Simulation summary

Calculations on a Co dopant on a Ta site (Co_Ta) in amorphous Ta₂₈.₅₇O₇₁.₄₃ (site-averaged, E_F at VBM, μ from fcc Co and bcc Ta) with r2SCAN (remark: the same calculation in HSE06 failed its lab check; a learned potential made the glass) yield a ΔE_f (charge state 0) of 9.26 eV, a ΔE_f (charge state -1) of 10.08 eV, a ΔE_f (charge state -2) of 11.33 eV, a ΔE_f (charge state -3) of 13.52 eV and a ΔE_f (charge state -4) of 17.53 eV.
Calculations on O vacancy in amorphous Al2O3 (mean over sites, Fermi level at the valence band's top, against O2 molecules) with HSE06 (remark: this method failed its lab check; a learned potential made the glass) yield a ΔE_f (charge state +2) of -1.95 eV, a ΔE_f (charge state +1) of 2.52 eV, a ΔE_f (charge state 0) of 5.91 eV, a ΔE_f (charge state -1) of 11.62 eV and a ΔE_f (charge state -2) of 16.66 eV.
Calculations on interstitial F in amorphous Y2O3 (mean over sites, Fermi level at the valence band's top, against F2 molecules) with r2SCAN (remark: the same calculation in HSE06 failed its lab check; a learned potential made the glass) yield a ΔE_f (charge state 0) of -2.34 eV and a ΔE_f (charge state -1) of -2.05 eV.
Calculations on a Sn dopant on an Al site (Sn_Al) in amorphous Al₅₀N₅₀ (site average, E_F − E_V = 0, elemental references: α-Sn, fcc Al) with r2SCAN (remark: the same calculation in HSE06 failed its lab check in oxides; a learned potential made the glass) yield a ΔE_f (charge state +1) of 3.17 eV, a ΔE_f (charge state 0) of 4.81 eV and a ΔE_f (charge state -1) of 6.21 eV.
With r2SCAN, we obtain for an As dopant on a Zr site (As_Zr) in amorphous Zr₃₃.₃₃O₆₆.₆₇ (averaged across sites, E_F - E_VBM = 0 eV, reservoirs: black As and ω-Zr metal) (remark: the same calculation in HSE06 failed its lab check; a learned potential made the glass) a ΔE_f (charge state +1) of 6.11 eV, a ΔE_f (charge state 0) of 8.61 eV and a ΔE_f (charge state -1) of 9.90 eV.
Calculations on a F dopant on an O site (F_O) in amorphous Hf₃₃.₃₃O₆₆.₆₇ (avg. over sites, E_F = 0 at the VBM, F₂ and O₂ molecule references) with r2SCAN (remark: the same calculation in HSE06 failed its lab check; a learned potential made the glass) yield a ΔE_f (charge state +1) of -2.71 eV, a ΔE_f (charge state 0) of 1.35 eV and a ΔE_f (charge state -1) of 5.30 eV.
With r2SCAN, we obtain for a Gd dopant on a Ga site (Gd_Ga) in amorphous Ga₄₀O₆₀ (averaged over sites, E_F − E_v = 0, μ(Gd) = E(hcp Gd) and μ(Ga) = E(α-Ga) per atom) (remark: the same calculation in HSE06 failed its lab check; a learned potential made the glass) a ΔE_f (charge state +1) of -3.15 eV and a ΔE_f (charge state 0) of -3.16 eV.
Calculations on an Au dopant on an Al site (Au_Al) in amorphous Al₄₂.₈₆O₄₂.₈₆N₁₄.₂₉ (Δμ_Au = Δμ_Al = 0 (each vs its fcc crystal), E_F − E_VBM = 0, site average) with r2SCAN (remark: the same calculation in HSE06 failed its lab check in oxides; a learned potential made the glass) yield a ΔE_f (charge state +1) of 6.95 eV, a ΔE_f (charge state 0) of 7.45 eV, a ΔE_f (charge state -1) of 9.33 eV and a ΔE_f (charge state -2) of 11.32 eV.
With r2SCAN, we obtain for interstitial Mg in amorphous InGaZnO4 (mean over sites, Fermi level at the valence band's top, against hcp Mg) (remark: the same calculation in HSE06 failed its lab check; a learned potential made the glass; only 1 of 6 sites gave a value) a ΔE_f (charge state 0) of -2.12 eV.
Calculations on a N interstitial (Nᵢ) in amorphous La₂₀Al₂₀O₆₀ (site-averaged, E_F at the VBM, chemical potential referenced to molecular N₂) with r2SCAN (remark: the same calculation in HSE06 failed its lab check; a learned potential made the glass) yield a ΔE_f (charge state +1) of 1.63 eV, a ΔE_f (charge state 0) of 3.03 eV, a ΔE_f (charge state -1) of 4.87 eV, a ΔE_f (charge state -2) of 7.32 eV and a ΔE_f (charge state -3) of 9.43 eV.
With r2SCAN, we obtain for a Co dopant on an Al site (Co_Al) in amorphous Al₂₅Si₁₂.₅O₆₂.₅ (Δμ_Co = Δμ_Al = 0 (each vs its fcc crystal), E_F − E_VBM = 0, site average) (remark: the same calculation in HSE06 failed its lab check; a learned potential made the glass) a ΔE_f (charge state +1) of 5.48 eV, a ΔE_f (charge state 0) of 5.62 eV, a ΔE_f (charge state -1) of 7.77 eV and a ΔE_f (charge state -2) of 12.62 eV.
Calculations on an O monovacancy (V_O) in amorphous Hf₁₂.₅Al₂₅O₆₂.₅ (site-averaged, E_F at the VBM, chemical potential referenced to molecular O₂) with r2SCAN (remark: the same calculation in HSE06 failed its lab check; a learned potential made the glass) yield a ΔE_f (charge state +2) of -0.41 eV, a ΔE_f (charge state +1) of 3.06 eV, a ΔE_f (charge state 0) of 6.45 eV, a ΔE_f (charge state -1) of 10.77 eV and a ΔE_f (charge state -2) of 15.21 eV.